DFT results

Crystal & Symmetry & System & Theory & Isotropic ¹³C hyperfine coupling constant [MHz] & Dipolar ¹³C hyperfine coupling constant T (A∥ = a$_{iso}$ + 2T) [MHz] & Atomic spin population (Voronoi partitioning) [electrons] \\
\hline
3C-SiC & - & Rh substitutional on Si (Rh$_{Si}$), 3C polytype, charge 0, spin 1/2, about C3v symmetry, nucleus: C with 3 Si at 1.86 Å and 1 Rh at 2.03 Å, 2.03 Å from the atom with the most spin & PBEsol on HSE06 geometries & 6.20 & 10.4 & 0.107 \\
C & Fd-3m & Ge on C's site next to O on C's site, charge -1, spin 1/2, about C1 symmetry, nucleus: C with 4 C at 1.52 to 1.55 Å, 2.29 Å from the atom with the most spin & DD-PBE0 on HSE06 geometries & 56.0 & 4.91 & 0.046 \\